DFT results

Ge-N bond-breaking reaction in wet etching of an oxidized germanium nitride surface (modeled as the cluster GeF$_3$-NHGe(OH)$_3$) by aqueous H$_3$PO$_4$, explicit solvation by 3 further H2O, 1 mol dm⁻³ etchant, by an associative mechanism by PBE0-D3(BJ)/SMD//B3LYP-D4 (remark: this method missed its lab check) -> ΔG(INT4) vs. separated reactants (adduct, 25 °C) -74.5 kJ/mol, G$_{rel}$ of the 5th TS (Ge-N bond scission, T = 25 °C, referenced to separated reactants) -12.1 kJ/mol, ΔG$_{PC}$ relative to isolated reactants (T = 25 °C) -52.1 kJ/mol